formula; space group; theory; remark; result
orthorhombic ZnSnN2; Pna21; r²SCAN+rVV10; -; "mh* along the heaviest direction 1.97 mₑ; VB1–VB2 splitting at the VBM 0.04 eV; minimum energy separation to the next conduction band for states near the CBM 2.67 eV; smallest energy separation to the next band among states near the valence band maximum 0.00 eV"
K3Ag3Bi2; R-3m; r²SCAN+rVV10; -; "mh* along the heaviest direction 1.22 mₑ; VB1–VB2 splitting at the VBM 0.00 eV; minimum energy separation to the next conduction band for states near the CBM 0.20 eV; smallest energy separation to the next band among states near the valence band maximum 0.00 eV; max(⟨me*⟩, ⟨mh*⟩) 0.82 mₑ; electron–hole directional contrast 24.8"
CuAu3S2; R-3m; r²SCAN+rVV10; -; "mh* along the heaviest direction 1.85 mₑ; VB1–VB2 splitting at the VBM 0.08 eV; minimum energy separation to the next conduction band for states near the CBM 0.00 eV; smallest energy separation to the next band among states near the valence band maximum 0.00 eV"
InGeTe3; R-3; r²SCAN+rVV10; -; "mh* along the heaviest direction 1.01 mₑ; VB1–VB2 splitting at the VBM 0.43 eV; minimum energy separation to the next conduction band for states near the CBM 0.38 eV; smallest energy separation to the next band among states near the valence band maximum 0.00 eV; mean conduction-band effective mass parallel to the layers 0.18 mₑ"
KCd4SbP2; R-3m; r²SCAN+rVV10; -; "mh* along the heaviest direction 10.5 mₑ; VB1–VB2 splitting at the VBM 0.00 eV; minimum energy separation to the next conduction band for states near the CBM 0.35 eV; smallest energy separation to the next band among states near the valence band maximum 0.00 eV; max(⟨me*⟩, ⟨mh*⟩) 0.45 mₑ; electron–hole directional contrast 3.1"
HgZnI4; Pban; r2SCAN; -; "mh* along the heaviest direction 1.72 mₑ; VB1–VB2 splitting at the VBM 0.02 eV; minimum energy separation to the next conduction band for states near the CBM 0.54 eV; smallest energy separation to the next band among states near the valence band maximum 0.00 eV; energy separation between the CBM and the opposite-spin conduction band edge 0.00 eV; depth of the highest opposite-spin valence state below the valence band maximum 0.00 eV"
Ca2MnZnSb2F2; R3m; r2SCAN; or more; mh* along the heaviest direction 50 mₑ
In2Te3Se2; C2/m; r²SCAN+rVV10; -; "mh* along the heaviest direction 11.78 mₑ; VB1–VB2 splitting at the VBM 0.49 eV; minimum energy separation to the next conduction band for states near the CBM 0.50 eV; smallest energy separation to the next band among states near the valence band maximum 0.22 eV; average in-plane hole effective mass 0.53 mₑ"